DFT results

ωB97M-V/SMD//B3LYP-D4 predicts that Mo–O bond cleavage in MoO₂(OH)-OMoO₂OH (a cluster model of MoO₃) by F⁻ in aqueous solution (4 further explicit waters, etchant at 1 mol/L, a path on which the metal first binds the new group) (remark: this method missed its lab check; the metal has fewer neighbors than in many solids, so may react far more easily than its film; the metal may hold too few waters; ωB97M-V's barriers on metals are below measured ones; forms with a further bridge, which can be much lower, were left out) has a Gibbs energy barrier at 25 °C (largest rise from the reactants or any minimum reached first) of 41.3 kJ/mol and a log10 of the Eyring rate per bond in s⁻¹ (25 °C, 1 mol/L of etchant) of 5.5. LC-ωPBE-D3(BJ)/SMD//B3LYP-D4 predicts that the reaction in which water breaks the Si-F bond of aqueous Si(OH)₃-F (no further explicit waters, etchant at 1 mol/L, associative path) (remark: this method missed its lab check) has a Gibbs energy barrier at 25 °C (largest rise from the reactants or any minimum reached first) of 130.7 kJ/mol and a log10 of the Eyring rate per bond in s⁻¹ (25 °C, in pure water) of -10.1. LC-ωPBE-D3(BJ)/SMD//B3LYP-D4 predicts that the aqueous-phase hydrolysis of the Ga-N linkage by H₃O⁺ in the GaF₂(H₂O)-NHGa(OH)₂(H₂O) cluster representing GaN (3 further explicit waters, etchant at 1 mol/L, hydrolysis) (remark: this method missed its lab check; the metal has fewer neighbors than in many solids, so may react far more easily than its film; the metal may hold too few waters; ωB97M-V's barriers on metals are below measured ones; forms with a further bridge, which can be much lower, were left out) has a Gibbs energy barrier at 25 °C (largest rise from the reactants or any minimum reached first) of 77.3 kJ/mol and a log10 of the Eyring rate per bond in s⁻¹ (25 °C, 1 mol/L of etchant) of -0.8. r2SCAN-D4/SMD//B3LYP-D4 gives cleavage of the B–N bond between B(NH₂)₂ and NHB(NH₂)₂ by OH⁻ (aq), cluster model of BN (3 further explicit waters, etchant at 1 mol/L, associative path) (remark: this method missed its lab check) a Gibbs energy barrier at 25 °C (largest rise from the reactants or any minimum reached first) of 92.4 kJ/mol and a log10 of the Eyring rate per bond in s⁻¹ (25 °C, 1 mol/L of etchant) of -3.4. r2SCAN-D4/SMD//B3LYP-D4 gives the aqueous cleavage of the Si-Si bond of SiH2(SiH3)-SiH3 (a cluster model of silicon) by water (4 further explicit waters, in pure water, direct path with no adduct) (remark: this method missed its lab check) a Gibbs energy barrier at 25 °C (largest rise from the reactants or any minimum reached first) of 119.2 kJ/mol and a log10 of the Eyring rate per bond in s⁻¹ (25 °C, in pure water) of -8.1. LC-ωPBE-D3(BJ)/SMD//B3LYP-D4 predicts that the aqueous-phase reaction of HF with Si(SiH₃)(OH)₂-SiH₃ (Si cluster model) that breaks the Si-Si bond (2 further explicit waters, etchant at 1 mol/L, associative path) (remark: this method missed its lab check) has a Gibbs energy barrier at 25 °C (largest rise from the reactants or any minimum reached first) of 99.7 kJ/mol and a log10 of the Eyring rate per bond in s⁻¹ (25 °C, 1 mol/L of etchant) of -4.7. LC-ωPBE-D3(BJ)/SMD//B3LYP-D4 gives the aqueous cleavage of the Si-Si bond of SiF3-SiH2OH (a cluster model of silicon) by water (3 further explicit waters, in pure water, associative path) (remark: this method missed its lab check) a Gibbs energy barrier at 25 °C (largest rise from the reactants or any minimum reached first) of 106.5 kJ/mol and a log10 of the Eyring rate per bond in s⁻¹ (25 °C, in pure water) of -5.9. LC-ωPBE-D3(BJ)/SMD//B3LYP-D4 predicts that the aqueous oxidation of the Si-P bond of SiH2(OH)-PH2 (a cluster model of phosphorus-doped silicon) by peracetic acid (3 further explicit waters, etchant at 1 mol/L, a second alternative to the lowest path found, multistep oxidation) (remark: this method missed its lab check) has a Gibbs energy barrier at 25 °C (largest rise from the reactants or any minimum reached first) of 116.5 kJ/mol. LC-ωPBE-D3(BJ)/SMD//B3LYP-D4 gives the SiF₃-Ge(GeH₃)₃ + HO₂⁻ reaction in aqueous solution (Si–Ge bond oxidation, SiGe cluster model) (3 further explicit waters, etchant at 1 mol/L, multistep oxidation) (remark: this method missed its lab check; another path, with a much lower barrier, may be taken instead; ωB97M-V's barriers for Ge and SiGe are far above those from measured etch rates) a Gibbs energy barrier at 25 °C (largest rise from the reactants or any minimum reached first) of 55.3 kJ/mol and a log10 of the Eyring rate per bond in s⁻¹ (25 °C, 1 mol/L of etchant) of 3.1. PBE0-D3(BJ)/SMD//B3LYP-D4 predicts that the aqueous-phase hydrolysis of the In-O linkage by H₃O⁺ in the In(OH)₂(H₂O)-OIn(OH)₂(H₂O) cluster representing In₂O₃ (3 further explicit waters, etchant at 1 mol/L, hydrolysis) (remark: this method missed its lab check; the metal has fewer neighbors than in many solids, so may react far more easily than its film; the metal may hold too few waters; ωB97M-V's barriers on metals are below measured ones; forms with a further bridge, which can be much lower, were left out) has a Gibbs energy barrier at 25 °C (largest rise from the reactants or any minimum reached first) of 46.9 kJ/mol and a log10 of the Eyring rate per bond in s⁻¹ (25 °C, 1 mol/L of etchant) of 4.6. LC-ωPBE-D3(BJ)/SMD//B3LYP-D4 predicts that the aqueous oxidation of the Ge-H bond of GeH(SiH3)2-H (a cluster model of SiGe) by H2SO5 (3 further explicit waters, etchant at 1 mol/L, its parts already together, one-step oxidation) (remark: this method missed its lab check; B3LYP-D4 and ωB97M-V disagree, so the saddle may be misplaced; ωB97M-V's barriers for Ge and SiGe are far above those from measured etch rates) has a Gibbs energy barrier at 25 °C (largest rise from the reactants or any minimum reached first) of 146.1 kJ/mol and a log10 of the Eyring rate per bond in s⁻¹ (25 °C, 1 mol/L of preassociated etchant) of -12.8. ωB97M-V/C-PCM//B3LYP-D4 predicts that the aqueous-phase hydrolysis of the Ge-O linkage by H₃O⁺ in the Ge(OH)₃-OGe(OH)₃ cluster representing GeO₂ (2 further explicit waters, etchant at 1 mol/L, associative path) (remark: this method missed its lab check; probably too high, as the hydronium must stay beside the bond) has a Gibbs energy barrier at 25 °C (largest rise from the reactants or any minimum reached first) of 43.9 kJ/mol and a log10 of the Eyring rate per bond in s⁻¹ (25 °C, 1 mol/L of etchant) of 5.1.